DFT results

| Formula | System | Theory | Remark | Net Ru growth per cycle (100 °C) [atoms/nm²] | Net Ru growth per cycle (200 °C) [atoms/nm²] |
|---|---|---|---|---|---|
| ABC-type thermal ALD of Ru on Ru(0001) (A = Ru(cod)(CO)₃, B = O₂, C = NH₃) | doses: 10 Pa for 2 s then 100 Pa for 10 s then 100 Pa for 10 s, with 5 s purges, cod: 1,5-cyclooctadiene | a mean-field microkinetic model on optB88-vdW//rev-vdW-DF2 (worse than guessing on published processes) | this model missed its lab check; the model has no sink for the precursor's carbon, so any that stays limits growth; no growth of Ru, with solid RuO2 favoured; that may be false, as this functional puts deposition too far uphill | 0.00 | 0.00 |